Computed values

Compound, Symmetry, Case, Theory, γ_surf [J m⁻²]
Y2NiGaSi5 (yttrium nickel gallium silicide), #38, "(001) slab, non-spin-polarized", r2SCAN meta-GGA, 1.09
TiWSi, Pnma, (101) surface, r2SCAN meta-GGA, 2.48
Zr6NiSb2, P-62m, "(20-21) surface, no spin", r2SCAN meta-GGA, 1.72
La11Ga20SbO48, #22, (011) slab, r2SCAN meta-GGA, 1.21
Ti-Pd compound Ti3Pd5, #123, (111) slab, r2SCAN meta-GGA, 1.79
ordered Sr4Ga0.5Al5.5O12Se, #81, (102) slab, r2SCAN meta-GGA, 1.32
glaserite-type Rb3YV2O8, -, (0001) slab, r2SCAN meta-GGA, 0.35
Sc5AsSe4, Immm, (105) surface, r2SCAN meta-GGA, 0.53
SnIr2O6 (tin iridium oxide), #12, (001) slab, r²SCAN+rVV10, 1.37
Pb-Sn compound PbSn3, #115, (102) slab, r²SCAN+rVV10, 0.66
AgCuHgSnSe4, #82, (001) slab, r2SCAN meta-GGA, 0.38
HoMgGe, P-62m, (10-10) surface, r2SCAN meta-GGA, 1.05